Calculated properties

| Compound | Space group | Theory | Result |
|---|---|---|---|
| Sc₂Ir₃Al | Cmmm, no. 65 | r2SCAN | maximum ρλ over the transport axes 102 ×10⁻¹⁶ Ω m² |
| Nb4RhPt3 | C2/m | r2SCAN | maximum ρλ over the transport axes 10.5 ×10⁻¹⁶ Ω m² |
| Mg₆Rh₅Ag | Cmmm, no. 65 | r2SCAN | maximum ρλ over the transport axes 14.8 ×10⁻¹⁶ Ω m² |
| Mn₅Co₃ | Cmmm, no. 65 | r2SCAN | maximum ρλ over the transport axes 31.6 ×10⁻¹⁶ Ω m²; spin polarisation of the current 99 % |
| HfNbSn | P4/nmm | r2SCAN | maximum ρλ over the transport axes 26.4 ×10⁻¹⁶ Ω m² |
| Sc4CBi2 | I4/mmm | r2SCAN | maximum ρλ over the transport axes 36.0 ×10⁻¹⁶ Ω m²; spin polarisation of the current 22 % |
| Ca₂Rh₅ZnAs₂ | P4/mbm, no. 127 | r2SCAN | maximum ρλ over the transport axes 71.3 ×10⁻¹⁶ Ω m² |
| VZn2Al8 | C2/m | r2SCAN | maximum ρλ over the transport axes 20.1 ×10⁻¹⁶ Ω m² |